dissociation of adsorbed AlH(N(CH3)2) into adsorbed AlH and adsorbed N(CH3)2 on Al/Ni-terminated NiAl(110)
functional: rev-vdW-DF2
Al–N distance in the transition state, breaking bond: 2.89 angstrom
modulus of the imaginary harmonic frequency of the transition structure on a rigid slab: 124 1/cm
q_ads(TS), net Bader charge: 0.14 e
ZPE(TS) − ZPE(reactant state): -0.04 eV

the reaction AlH3(N(CH3)3)* → AlH3* + N(CH3)3* on Al/Rh-terminated RhAl(110)
functional: rev-vdW-DF2
remark: it probably has a faster way to split
Al–N distance in the transition state, breaking bond: 3.93 angstrom
modulus of the imaginary harmonic frequency of the transition structure on a rigid slab: 48 1/cm
q_ads(TS), net Bader charge: 0.65 e
ZPE(TS) − ZPE(reactant state): -0.10 eV

the reaction Al(Me-amd)(C2H5)* → Al(C2H5)* + Me-amd* on Al/Sc-terminated Al3Sc(111), Me-amd: N,N'-dimethylacetamidinate
functional: rev-vdW-DF2
remark: DFT didn't follow the whole path
Al–N distance in the transition state, breaking bond: 1.99 angstrom
modulus of the imaginary harmonic frequency of the transition structure on a rigid slab: 119 1/cm
q_ads(TS), net Bader charge: -0.61 e
ZPE(TS) − ZPE(reactant state): 0.00 eV

the reaction Al(N(CH3)2)F* → AlF* + N(CH3)2* on Al-terminated Al3Ta(110)
functional: rev-vdW-DF2
Al–N distance in the transition state, breaking bond: 2.82 angstrom
modulus of the imaginary harmonic frequency of the transition structure on a rigid slab: 190 1/cm
q_ads(TS), net Bader charge: -0.75 e
ZPE(TS) − ZPE(reactant state): -0.04 eV

reaction Al(N(CH3)2)3* → Al(N(CH3)2)2* + N(CH3)2* on Al-terminated RuAl(100)
functional: rev-vdW-DF2
Al–N distance in the transition state, breaking bond: 3.14 angstrom
modulus of the imaginary harmonic frequency of the transition structure on a rigid slab: 137 1/cm
q_ads(TS), net Bader charge: -0.53 e
ZPE(TS) − ZPE(reactant state): -0.05 eV

scission of the bond between Al and N(CH3)2 in Al(N(CH3)2)2(acac)* giving Al(N(CH3)2)(acac)* + N(CH3)2* on the Al/Ir-terminated IrAl(110) slab, acac: acetylacetonate
functional: rev-vdW-DF2
Al–N distance in the transition state, breaking bond: 2.56 angstrom
modulus of the imaginary harmonic frequency of the transition structure on a rigid slab: 101 1/cm
q_ads(TS), net Bader charge: -0.79 e
ZPE(TS) − ZPE(reactant state): -0.07 eV

elementary step Al(iPr-MeAMD)(CH3)2* → Al(CH3)2* + iPr-MeAMD* over CoAl(110) with mixed Al/Co termination, iPr-amd: N,N'-diisopropylacetamidinate
functional: rev-vdW-DF2
Al–N distance in the transition state, breaking bond: 2.94 angstrom
modulus of the imaginary harmonic frequency of the transition structure on a rigid slab: 46 1/cm
q_ads(TS), net Bader charge: -0.24 e
ZPE(TS) − ZPE(reactant state): -0.02 eV

AlH(N(CH3)2)* decomposition to AlH* and N(CH3)2* on the aluminum-terminated (110) surface of Al3Ti
functional: rev-vdW-DF2
Al–N distance in the transition state, breaking bond: 3.02 angstrom
modulus of the imaginary harmonic frequency of the transition structure on a rigid slab: 132 1/cm
q_ads(TS), net Bader charge: -0.87 e
ZPE(TS) − ZPE(reactant state): -0.05 eV